Simulation summary

Task: estimate the DFT (r2SCAN) result for phosphorus substituted for silicon at the coincidence interface joining the silicon-terminated (111) faces of CoSi2 and 3C-SiC (solute replacing the most compressed Si atom, one per 1.10 nm², 9:13 surface-cell coincidence, 13.9° rotation, strain on SiC 1.5% and 1.5%) (remark: not checked against measurements; an idealized interface, with no sites tried inside the SiC).
Answer: impurity segregation energy with respect to a substitutional lattice site in bulk CoSi2 (negative if bound) 0.14 eV

Q: What does DFT (r2SCAN) give for Ta substituting for Si at the coincidence interface of Si-terminated CoSi2(111) with N-terminated WC-type TaN(0001) (substituting on the most compressed Si site, one solute atom per 0.86 nm², matched at 7:12 surface cells, rotated by 10.9°, TaN strained by -2.2% and -2.2%) (remark: not checked against measurements; an idealized interface, with no sites tried inside the TaN; a lower structure may exist; the clean interface may be only metastable)?
A: The impurity segregation energy with respect to a substitutional lattice site in bulk CoSi2 (negative if bound) is -1.63 eV.